Calculated properties

When Br migration by the interstitial mechanism in TiAlN2 [I41/amd] (at rest Br takes a site of N and pushes that atom out, in the fastest direction, within the (001) plane) is calculated with PBEsol + harmonic transition-state theory on rescaled r2SCAN geometries and vibrations (remark: not checked against measurements; the small cell strains the interstitial, raising its energy; the small cell strains the saddle, raising its energy; one saddle of the network is mostly a move of host atoms, with an assumed prefactor; a lower path may have been missed; most of the impurity would be trapped at vacancies, so a measured diffusivity would be lower), the log10 of the diffusivity in m²/s (100 °C) is -62.5, the log10 of the diffusivity in m²/s (400 °C) is -38.0, the log10 of the diffusivity in m²/s (800 °C) is -26.7, the activation energy of diffusion (Arrhenius slope at 400 °C) is 4.06 eV and the log10 of the diffusion prefactor D0 in m²/s (400 °C) is -7.6. We ran r2SCAN + harmonic transition-state theory on I migration by the interstitial mechanism in Ti2N [P42/mnm] (in the slowest direction, within the (001) plane) (remark: not checked against measurements; the lowest interstitial has a host atom off its site, which may take a high barrier to reach; in the undisturbed crystal it would dissolve less, bind to vacancies more strongly and perhaps move faster; the small cell strains the interstitial, raising its energy; the small cell strains the saddle, raising its energy; one saddle of the network is mostly a move of host atoms, with an assumed prefactor; most of the impurity would be trapped at vacancies, so a measured diffusivity would be lower; reaching this path from the most stable site may cost more) and found that its log10 of the diffusivity in m²/s (100 °C) is -34.9, its log10 of the diffusivity in m²/s (400 °C) is -22.3, its log10 of the diffusivity in m²/s (800 °C) is -16.5, its activation energy of diffusion (Arrhenius slope at 400 °C) is 2.08 eV and its log10 of the diffusion prefactor D0 in m²/s (400 °C) is -6.7. We ran r2SCAN+rVV10 + harmonic transition-state theory on rescaled r2SCAN geometries and vibrations on phosphorus diffusing interstitially in orthorhombic molybdenum mononitride (MoN) [Pnma] (kick-out configuration with P in place of N at the energy minimum, transport along the fastest axis [001]) (remark: not checked against measurements; the small cell strains the interstitial, raising its energy; the small cell strains the saddle, raising its energy; one saddle of the network is mostly a move of host atoms, with an assumed prefactor; a lower path may have been missed; most of the impurity would be trapped at vacancies, so a measured diffusivity would be lower; reaching this path from the most stable site may cost more) and found that its log10 of the diffusivity in m²/s (100 °C) is -50.7, its log10 of the diffusivity in m²/s (400 °C) is -31.1, its log10 of the diffusivity in m²/s (800 °C) is -22.1, its activation energy of diffusion (Arrhenius slope at 400 °C) is 3.24 eV and its log10 of the diffusion prefactor D0 in m²/s (400 °C) is -6.8. When carbon diffusing interstitially in tetragonal ruthenium dioxide (RuO2) [P4_2/mnm] (along the [001] axis of maximum diffusivity) is calculated with PBEsol + harmonic transition-state theory on rescaled r2SCAN geometries and vibrations (remark: not checked against measurements; run without spin, though r2SCAN would give the crystal moments; one hop wasn't confirmed by a DFT saddle, so a barrier may be higher; most of the impurity would be trapped at vacancies, so a measured diffusivity would be lower), the log10 of the diffusivity in m²/s (100 °C) is -19.2, the log10 of the diffusivity in m²/s (400 °C) is -13.8, the log10 of the diffusivity in m²/s (800 °C) is -11.3, the activation energy of diffusion (Arrhenius slope at 400 °C) is 0.90 eV and the log10 of the diffusion prefactor D0 in m²/s (400 °C) is -7.0. We ran r2SCAN + harmonic transition-state theory on helium diffusing interstitially in tetragonal titanium trialuminide (TiAl3) [I4/mmm] (slowest axis ∥ [001]) (remark: not checked against measurements; most of the impurity would be trapped at vacancies, so a measured diffusivity would be lower) and found that its log10 of the diffusivity in m²/s (100 °C) is -17.8, its log10 of the diffusivity in m²/s (400 °C) is -12.1, its log10 of the diffusivity in m²/s (800 °C) is -9.4, its activation energy of diffusion (Arrhenius slope at 400 °C) is 0.96 eV and its log10 of the diffusion prefactor D0 in m²/s (400 °C) is -4.9. When hydrogen diffusing interstitially in hexagonal titanium silicon carbide (Ti3SiC2) [P6_3/mmc] (without tunneling correction, fastest direction, parallel to the (001) plane) is calculated with r2SCAN + harmonic transition-state theory (remark: not checked against measurements), the log10 of the diffusivity in m²/s (100 °C) is -11.6, the log10 of the diffusivity in m²/s (400 °C) is -9.3, the log10 of the diffusivity in m²/s (800 °C) is -8.2, the activation energy of diffusion (Arrhenius slope at 400 °C) is 0.39 eV and the log10 of the diffusion prefactor D0 in m²/s (400 °C) is -6.4. We ran PBEsol + harmonic transition-state theory on rescaled r2SCAN geometries and vibrations on an excess fluorine atom in a-Hf41Si11N48 (average over simulation cells, without tunneling correction) (remark: not checked against measurements; a most stable site has a host atom moved to another place, and a lower one may have been missed; mostly host atoms move at a saddle, so the prefactor is poor; for H in metallic glasses such barriers are mostly above the measured ones; a learned potential made the glass; may be off by several orders of magnitude) and found that its log10 of the diffusivity in m²/s (25 °C) is -49.1, its log10 of the diffusivity in m²/s (100 °C) is -40.6 and its log10 of the diffusivity in m²/s (400 °C) is -25.5. We ran r2SCAN+rVV10 + harmonic transition-state theory on rescaled r2SCAN geometries and vibrations on phosphorus diffusing interstitially in hexagonal tantalum nitride (TaN) [P-62m] (kick-out configuration with P in place of N at the energy minimum, transport along the fastest axis [001]) (remark: not checked against measurements; the small cell strains the interstitial, raising its energy; the small cell strains the saddle, raising its energy; one saddle of the network is mostly a move of host atoms, with an assumed prefactor; a lower path may have been missed; most of the impurity would be trapped at vacancies, so a measured diffusivity would be lower) and found that its log10 of the diffusivity in m²/s (100 °C) is -72.3, its log10 of the diffusivity in m²/s (400 °C) is -43.4, its log10 of the diffusivity in m²/s (800 °C) is -30.0, its activation energy of diffusion (Arrhenius slope at 400 °C) is 4.80 eV and its log10 of the diffusion prefactor D0 in m²/s (400 °C) is -7.4.